DFT results

compound; system; theory; remark; W 4f7/2 core-electron binding energy (CEBE) from EF on a scale anchored to one measured line [eV]; W 4f7/2 binding energy shift relative to the substrate peak [eV]; W 4f7/2 initial-state shift vs. the substrate line [eV]; final-state component of the W 4f7/2 CLS (referenced to the substrate line) [eV]
bare W(110) slab; "surface W atom (bonded to 10 W, and to N and Sn of the adsorbate; 0.1 Å above the adsorbate-free surface's top heavy atom; one of 3 alike) beside reacted Sn(NMe2)4 (split into C4H12N2Sn (on W) and 2 × C2H6N (on W)), coverage = 0.88/nm2"; r2SCAN ΔSCF on r2SCAN+rVV10 geometries; "its lab check passed, but had no case like this; other products may be lower"; 31.28; -0.11; 0.04; -0.15